Si vacancy near the SiO2/Si(001) interface (model 3), depth 3.3 Å in Si (interface 2), site coordinated by 4 Si / HISS (remark: one site in one model; shallow levels aren't counted; the defect moves or rebonds away from this site; a nearby site is lower; a lower state of another sort isn't counted) / q(EF = E_VBM), Si: 1 e / most stable charge state for a Fermi level at the Si conduction-band edge: -2 e